Formula	Space group	Theory	Result
Sc₄TiRu₅	P4/mmm, no. 123	r²SCAN	bulk modulus B 165 GPa
Rb₃CrF₇	P4/mbm, no. 127	r2SCAN+U	average Rb Bader charge 0.92 e; average Cr Bader charge 2.32 e; average F Bader charge -0.72 e
Ta4Nb5Ru	P4/mmm	r²SCAN	spectral reflectance R(λ) at 450 nm 52 %; spectral reflectance R(λ) at 550 nm 56 %; spectral reflectance R(λ) at 633 nm 63 %; spectral reflectance R(λ) at 650 nm 64 %
RhAu₂Zn₈	C2/m, no. 12	r²SCAN	worst-axis ρ0λ 13.7 ×10⁻¹⁶ Ω m²
CsI₄	P2₁/c, no. 14	r2SCAN+rVV10	dNN(I–I) 2.81 Å; shortest Cs–I distance 3.81 Å
Ti₂MoC₃	Pnma, no. 62	r²SCAN	bulk modulus B 285 GPa
Cs₂Sr(SeO₃)₂	R3̄m, no. 166	r²SCAN	electron DOS mass mde 6.6 m_e; NC (300 K) 4.2e+20 cm⁻³; spacing of the two lowest CBs 0.22 eV; hole effective mass mh* 4.8 m_e; valence-band density-of-states effective mass 14 m_e; valence-band effective DOS at 300 K 1.3e+21 cm⁻³
Ti₂RhGa	Cmmm, no. 65	r²SCAN	shortest Ti–Ga distance 2.75 Å; shortest Ti–Rh distance 2.75 Å
FeAs2O4	P42/mbc	r2SCAN+U	mean local plus induced spin moment per Fe atom 4 Bohr magnetons
Na₁₀Co₄O₉	P1̄, no. 2	r2SCAN+U	G 24.4 GPa; Young's modulus 63.9 GPa; Poisson coefficient 0.31; crystal density 3.14 g/cc; inverse volume compressibility 55.8 GPa; universal elastic anisotropy (AU) 0.23
Ca₂AgSi₂	C2/m, no. 12	r²SCAN	density of states at the Fermi energy 0.31 per eV per atom
Ca₂Pd₆Ge	C2/m, no. 12	r²SCAN	absorption cross section per particle volume (C_abs/V) for a small sphere immersed in water, 400 to 700 nm 21 μm²/μm³; absorption cross section per particle volume (C_abs/V) for a small sphere immersed in water, 700 to 1350 nm 5.1 μm²/μm³
TlAg2RhF6	R-3	r2SCAN shifted to the HSE06 gap	direct absorption edge (α = 1 μm⁻¹) 3.99 eV; calculated optical absorption onset relative to Eg 0.52 eV; direct absorption edge (α = 10 μm⁻¹) 4.41 eV; absorption coefficient at 589 nm from direct transitions 0.00 per μm; maximum theoretical PV efficiency for a 0.5-micrometer-thick absorber (direct absorption only) 0.0 %
Y₃MgPd₈	R3m, no. 160	r²SCAN	Y 4d contribution to N(EF) in states per eV per Y atom 0.40; Pd 4d contribution to N(EF) in states per eV per Pd atom 0.21
Mg₂Ag₉Sn	P4/mmm, no. 123	r²SCAN	Ag 4d contribution to N(EF) in states per eV per Ag atom 0.035; Sn 5s contribution to N(EF) in states per eV per Sn atom 0.072; Sn 5p contribution to N(EF) in states per eV per Sn atom 0.62
Ca₂GaSnN	P2₁/m, no. 11	r²SCAN	number of 4s electrons per gallium atom in filled states 1.1; occupied Ga 4s band center relative to the Fermi level -7.57 eV; number of 4p electrons per gallium atom in filled states 2.0; occupied Ga 4p band center relative to the Fermi level -3.87 eV; number of 5s electrons per tin atom in filled states 1.4; occupied Sn 5s band center relative to the Fermi level -7.46 eV